Simulation summary

DFT-HSE06 gives Th3NpO4Se4 [No. 107] (remark: doubtful) a calculated bandgap energy of 0.0 eV.

DFT-HSE06 gives SrZnOTe(100) [No. 36] (4.2 Å thin film) a calculated bandgap energy of 3.1 eV.